Calculated properties

Cu15Te8 [P3m1], element: Cu by r2SCAN+rVV10, harmonic → 1D u_rms(Cu) at 298 K (r2SCAN) 0.131 angstrom